Simulation summary

| crystal | symmetry | functional | remark | result |
|---|---|---|---|---|
| SbSeBr | P3m1, #156 | r²SCAN+rVV10 | - | highest hole effective mass in any crystal direction 1.00 m₀; DOS effective mass m_d* for holes 1.99 m₀; separation ΔE between the top valence band and the next lower band at the hole band edge 1.68 eV; smallest energy separation to the next band among states near the valence band maximum 1.53 eV |
| Pb2WO5 | C2/c, #15 | r2SCAN | - | highest hole effective mass in any crystal direction 2.34 m₀; separation ΔE between the top valence band and the next lower band at the hole band edge 0.23 eV; minimum energy separation to the next conduction band for states near the CBM 0.12 eV; smallest energy separation to the next band among states near the valence band maximum 0.00 eV |
| RbAg3Te2 | C2/m, #12 | r²SCAN+rVV10 | - | highest hole effective mass in any crystal direction 3.73 m₀; separation ΔE between the top valence band and the next lower band at the hole band edge 0.31 eV; minimum energy separation to the next conduction band for states near the CBM 0.71 eV; smallest energy separation to the next band among states near the valence band maximum 0.12 eV; max(⟨m_e*⟩, ⟨m_h*⟩) 0.51 m₀; electron–hole directional contrast 18.7 |
| In3P2SI | Pmn21 | r²SCAN+rVV10 | or more | highest hole effective mass in any crystal direction 50 m₀ |